Computed values

Q: What does MACE-MPA-0+D3(BJ) (machine-learned potential) give for BiO6ScSn2 (space group Imm2)?
A: The volume per atom is 15.3 A^3/atom.